DFT results

- Sn2GePb5 (Cmm2), +1% biaxial strain parallel to (001): HSE03 density of states within about 0.2 eV of the Fermi level 0.164 states/eV per atom, energy relative to the unstrained cell 1.058 meV/atom, mean in-plane stress, positive in tension 0.460 GPa
- AlB7N8 (P3m1), -0.5% biaxial strain parallel to (0001): HSE06 hybrid DFT calculated band gap 4.55 eV
- alpha-oxygen (C2/m), at a pressure of 4.5 GPa: DFT-LDA lowest optical phonon at the zone centre (negative if imaginary) 213.7 cm⁻¹
- PtCu2Nb (P4/mmm): DFT (PBEsol) bulk modulus 194 GPa
- IrAsTe (Pmn21): HSE06 hybrid DFT calculated band gap 0.63 eV
- SiGeS2Se2 (P-3m1): rVV10 lowest optical phonon at the zone centre (negative if imaginary) 26.28 cm⁻¹
- Mo2LaC2 (I4/mmm): optB88-vdW density of states within about 0.4 eV of the Fermi level 0.518 states/eV per atom
- AlHg4 (Immm): DFT (PBEsol) calculated band gap 0.00 eV